Simulation summary

When Hg3Ti2O7 in Cmc2_1, no. 36 is calculated with r2SCAN+rVV10, the density is 9.29 g/cm³, the energy above competing phases is 90 meV/atom and the cohesive energy is 4.47 eV/atom.
When Y4C2F in R3m, no. 160 is calculated with HSE06 hybrid DFT, the density is 4.67 g/cm³.